non-crystalline SiO2 of normal mass density from a bond-switching simulation, one H2 molecule by transition-state theory on r²SCAN on r²SCAN+rVV10 geometries (remark: the same calculation in r2SCAN+rVV10 missed its lab check on average over such films; the glass is a bond-switching model; uncertain by an order of magnitude or more; this model of silica is too open, and so too permeable; in some cells what the saddle joins is unconfirmed) => common logarithm of the infinite-dilution permeability in mol m⁻¹ s⁻¹ Pa⁻¹ at T = 25 °C (median of 5 supercells) -18.3, common logarithm of the infinite-dilution permeability in mol m⁻¹ s⁻¹ Pa⁻¹ at T = 200 °C (median of 5 supercells) -16.3, common logarithm of the infinite-dilution permeability in mol m⁻¹ s⁻¹ Pa⁻¹ at T = 400 °C (median of 5 supercells) -15.3, common logarithm of the infinite-dilution permeability in mol m⁻¹ s⁻¹ Pa⁻¹ at T = 900 °C (median of 5 supercells) -14.1
copper (Cu) (space group Fm-3m), Ti substituting for Cu at the unstable stacking fault for 1/2[1-10] slip on (110) by DFT-r2SCAN => Bader charge on Ti at the site closest to the fault plane 1.39 e, nearest-neighbour distance of Ti at the site closest to the fault plane 2.391 Å, titanium Bader net charge away from the fault (bulk-like site) 1.38 e, shortest bond length of Ti in the bulk-like region away from the fault 2.565 Å, relaxation volume Ω_rel in the bulk-like region distant from the fault 5.1 Å^3
polar Pca2₁ phase of ZrO2 with 3.12 cat.% Mg and compensating vacancies on 1.56% of O sites, epitaxially strained to the (111) plane of the polar phase at +2% biaxial strain, in its own lowest-energy orientation, single Zr31MgO63 SQS by DFT (LDA) (remark: not checked against measurements) => min(a_pc, b_pc, c_pc) 5.059 Å, b_pc (a_pc ≤ b_pc ≤ c_pc) 5.067 Å, longest edge of the pseudocubic cell 5.244 Å
IGZO (InGaZnO4) (space group P2/m), Al_Ga center, Ga and Zn ordered in rows, charge 0, atom: Zn with 5 O at 1.97 to 2.38 Å, 3.2 Å from the defect by r²SCAN ΔSCF (remark: such values missed their lab check, which had only other elements) => Zn 2p BE shift vs. pristine crystal 0.05 eV, Zn 2p BE shift due to initial-state effects, relative to the perfect lattice 0.05 eV, final-state relaxation contribution to the Zn 2p BE shift from the perfect-lattice value 0.00 eV
Ir (space group Fm-3m), free-standing 1.78 nm thick (111) film, 8 atomic layers, with 7.8 O atoms/nm² adsorbed in an ordered layer on the top face, 300 K, current along [10-1] by PBEsol on rescaled r²SCAN geometries (remark: not checked against measurements) => width-normalized ballistic conductance 31.5 G₀/nm, ballistic conductance per unit cross-sectional area 1.38 ×10¹⁵ S/m², ballistic conductance per area normalized to the bulk value 0.675, fraction of bulk conductivity at the same constant scattering time 0.468, fraction of the adsorbate-free film's ballistic conductance along the same lattice direction 0.794
CH2CCCCH adsorbate on Mo(110) by rev-vdW-DF2 => net Bader charge of the adsorbate -2.00 e, ΔΦ (after minus before adsorption) at one adsorbate per 1.12 nm² -0.26 eV, upper end of the adsorbate's harmonic vibrational spectrum 3067 cm-1
NH2/NH-terminated amorphous Si3N4 (4.3 NH2/nm², 4.3 NH/nm²), reaction [C4H7O2]* + MoCl5 → Cl* + [C4H7O2]MoCl4 at a full inhibitor layer of butanoic acid (bound by nPrCOOH + NH2* → C4H7O2* + NH3; 4.3 per nm²), less one molecule per cell,, 1.16 nm² supercell by r²SCAN+rVV10 (remark: not checked against measurements; its edge-sharing tetrahedra may be unusually reactive; one patch of a glass that a learned potential made; the separated products may be too high; the slab has a lower form) => reaction energy from the separated reactants to the separated products 0.08 eV
the gas-phase oxidative addition RhCl(CO)2 + H2O → RhH(OH)Cl(CO)2 by transition-state theory with Eckart tunneling on ωB97M-V//ωB97X-D3(BJ) (remark: this method missed its lab check on rates; may be far slower at low pressure) => base-10 logarithm of the high-pressure-limit probability of reaction per collision at 100 °C -14.9, base-10 logarithm of the high-pressure-limit probability of reaction per collision at 200 °C -12.8, base-10 logarithm of the high-pressure-limit probability of reaction per collision at 300 °C -11.3, base-10 logarithm of the high-pressure-limit probability of reaction per collision at 400 °C -10.3
adsorbate-free anatase TiO2(101), ordered monolayer of the carboxylic acid C3H6O2 (R-COOH → RCOO* + H*, R = ethyl, H* on a surface anion), coverage 3.45 molecules nm⁻², 2 per surface cell by rev-vdW-DF2 (remark: this kind of calculation missed its lab check) => height of the monolayer's topmost atom above that of the uncoated surface, excluding hydrogen atoms 3.4 Å
zinc blende gallium arsenide (space group F-43m), nearest-neighbor O_As–v_Ga pair, charge 0, spin 1, about Cs symmetry, nucleus: As with 4 Ga at 2.45 to 2.48 Å, 4.11 Å from the atom with the most spin, mean of 2 alike by r²SCAN on HSE06 geometries => quadrupole coupling constant e²qQ/h of ⁷⁵As 15.4 MHz, site spin magnetisation (Voronoi-cell integration) 0.044 electrons
Ti⁻ formation via the gas-phase ion-pair process Ti(NH3) + e → Ti⁻ + NH3⁺ + e by r²SCAN-D4//ωB97X-D3(BJ) (remark: not checked against measurements) => reaction threshold energy from thermochemistry at 0 K 10.06 eV
Si2N2O in non-crystalline form, reaction Si-O + HF → Si-F + H-O of one molecule with one Si-O bond, for one 1.62 Å Si–O bond selected for low transition-state energy, attacked Si coordinated by 2 O and 2 N, leaving O by 2 Si, Si–O–Si angle 94° by r²SCAN on r²SCAN+rVV10 geometries (remark: the same calculation in r2SCAN+rVV10 missed its lab check on reaction energies; a learned potential made the glass; other bonds change too; the molecule splits at another bond first; the attacked bond doesn't fully break) => reaction energy ΔE referenced to the isolated molecule and the bare glass, negative if favorable -0.75 eV